First-principles data

Calculations on HfCu₂Cs₂Se₄ (C222) with r2SCAN+rVV10 yield a total magnetic moment per atom of 0.00 Bohr magnetons per atom.
Calculations on Ag₃Na₃Sb₂ (R-3m) with r2SCAN+rVV10 yield a total magnetic moment per atom of 0.00 Bohr magnetons per atom.
With PBEsol, we obtain for B2 RhFe (Pm-3m) a total magnetic moment per atom of 0.00 Bohr magnetons per atom. Experimentally, it has a saturation moment per atom of 1.85 μB (CsCl-type, polycrystal, 52.0 at.% Rh; high-temperature ferromagnetic phase, extrapolated to 0 K, magnetization).
With r2SCAN, we obtain for Zr3N (P6322) a total magnetic moment per atom of 0.00 Bohr magnetons per atom.
With r2SCAN, we obtain for AcPrO₂Te (Pmmn) (remark: 4f moments left out) a total magnetic moment per atom of 0.00 Bohr magnetons per atom.
With r2SCAN+rVV10, we obtain for SnNiMg₂ (Fm-3m) a total magnetic moment per atom of 0.00 Bohr magnetons per atom.
With vdW-DF-cx, we obtain for TaNbS (P4/nmm) a total magnetic moment per atom of 0.00 Bohr magnetons per atom.
With r2SCAN, we obtain for BaLi₄N₂ (Pmmm) a total magnetic moment per atom of 0.00 Bohr magnetons per atom.
Calculations on AlGaK (P4/nmm) with r2SCAN yield a total magnetic moment per atom of 0.00 Bohr magnetons per atom.
Calculations on NiLaPH₂ (P6₃/mmc) with r2SCAN yield a total magnetic moment per atom of 0.00 Bohr magnetons per atom.
Calculations on Ba₄Sb₂O (P4/nmm) with r2SCAN yield a total magnetic moment per atom of 0.00 Bohr magnetons per atom.
Calculations on Na6O2(O2) (P-1) with r2SCAN+rVV10 yield a total magnetic moment per atom of 0.00 Bohr magnetons per atom.
Calculations on BeBaCl₄ (I4₁/a) with r2SCAN yield a total magnetic moment per atom of 0.00 Bohr magnetons per atom.
With r2SCAN+D4, we obtain for NbCuCl₃F₃ (R3) a total magnetic moment per atom of 0.00 Bohr magnetons per atom.
Calculations on Li2Zn3Al (P63/mmc) with r2SCAN yield a total magnetic moment per atom of 0.00 Bohr magnetons per atom.
Calculations on AlKAsH (P3m1) with r2SCAN yield a total magnetic moment per atom of 0.00 Bohr magnetons per atom.